Computed values

BaTiAs₂O₈ (C2/m, No. 12) by DFT-HSE06 → calculated band gap 4.35 eV
KAgAsCl₆ (C2, No. 5) by r2SCAN+SOC → volume 29.3 Å³/atom
Mg₂Sc₂MoWO₈ (C2/m, No. 12), +1.5% uniaxial deformation along [010] by DFT-r2SCAN (remark: not the ground state; without LO-TO splitting) → highest zone-center phonon 655 cm-1
Zn₃Te₂Se (Immm, No. 71) by DFT-PBEsol (remark: without LO-TO splitting) → highest zone-center phonon 145 cm-1
NaLi5Cl3Br3 (P1) by DFT-PBEsol → static dielectric constant 4.7
InSc (P4/mmm) by DFT-PBEsol → elastic constant C13 64.44 GPa, elastic constant C33 102.6 GPa, elastic constant C44 61.40 GPa, Poisson's ratio (Hill average) 0.271, longitudinal speed of sound in a polycrystal 4.559 km/s, transverse speed of sound in a polycrystal 2.555 km/s
Zn₂CdS₂Se (Cmc2₁, No. 36) by DFT-r2SCAN → calculated smallest direct gap 2.013 eV
La₂Ag₃In (Cm, No. 8) by DFT-r2SCAN → electron-phonon coupling constant λ 0.501, electrons' mean free path at 300 K 3.692 nm
Ru₃Si (Fm3̄m, No. 225) by DFT-PBEsol → volume 13.2 Å³/atom
BaCa₂Br₆ (P3̄1m, No. 162), +1.2% uniaxial deformation along [0001] by DFT-HSE06 → mean transverse strain -0.384 %
BaSrAg (I4mm, No. 107) by r2SCAN+rVV10 (remark: doubtful) → mean Fermi velocity 3.755 10⁵ m/s
ordered PbS₀.₈Se₀.₂ (I4/mmm, No. 139) by DFT-PBEsol → formation energy -0.55 eV/atom